{"formula": "α-quartz SiO2", "sg": "P3221", "case": "interstitial Fe, net spin 3 μB at charge +1 and 4 μB at charge 0, in a metastable form at charge 0", "xc": "DD-r²SCAN", "configuration coordinate displacement ΔQ for the +1/0 transition [amu^½ Å]": 5.04, "maximum ionic displacement between the +1 and 0 charge states [angstrom]": 0.53}
{"formula": "beta-Si₃N₄", "case": "Si-site Au, net spin 0 μB at charge -1 and 1 μB at charge -2, in a metastable form at charge -2", "xc": "r2SCAN meta-GGA", "remark": "the spin is unsure", "configuration coordinate displacement ΔQ for the -1/-2 transition [amu^½ Å]": 1.28, "maximum ionic displacement between the -1 and -2 charge states [angstrom]": 0.08}
{"formula": "4H-SiC", "sg": "P63mc", "case": "B on Si's site, on the hexagonal site of Si, net spin 1 μB at charge 0 and 0 μB at charge -1", "xc": "HSE06 hybrid DFT", "configuration coordinate displacement ΔQ for the 0/-1 transition [amu^½ Å]": 1.82, "maximum ionic displacement between the 0 and -1 charge states [angstrom]": 0.36}
{"formula": "Si", "case": "Se-Se pair (Se_{Si}–Se_{Si}), net spin 0 μB at charge +2 and 1 μB at charge +1", "xc": "DD-r²SCAN", "configuration coordinate displacement ΔQ for the +2/+1 transition [amu^½ Å]": 0.64, "maximum ionic displacement between the +2 and +1 charge states [angstrom]": 0.03}
{"formula": "wurtzite GaN", "sg": "P63mc", "case": "Re on Ga's site, net spin 1 μB at charge +3 and 2 μB at charge +2", "xc": "DD-r²SCAN", "configuration coordinate displacement ΔQ for the +3/+2 transition [amu^½ Å]": 1.27, "maximum ionic displacement between the +3 and +2 charge states [angstrom]": 0.07}
{"formula": "monoclinic HfO₂", "sg": "P2₁/c", "case": "Hf-site Sr, net spin 1 μB at charge -1 and 0 μB at charge -2", "xc": "HSE06 hybrid DFT", "remark": "one charge is never the lowest (negative U)", "configuration coordinate displacement ΔQ for the -1/-2 transition [amu^½ Å]": 3.63, "maximum ionic displacement between the -1 and -2 charge states [angstrom]": 0.26}
{"formula": "ZnGaInO₄", "sg": "P2/m", "case": "vacancy-N pair (V_{O}–N_{O}), with its cations ordered, on the O site with 2 Ga + 2 Zn neighbours at a mean 1.99 Å and the O site with 2 Ga + 2 Zn neighbours at a mean 1.99 Å, net spin 1 μB at charge +2 and 0 μB at charge +1, in a metastable form at charge +2", "xc": "DD-r²SCAN", "remark": "the pair isn't bound at some charges", "configuration coordinate displacement ΔQ for the +2/+1 transition [amu^½ Å]": 2.81, "maximum ionic displacement between the +2 and +1 charge states [angstrom]": 0.15}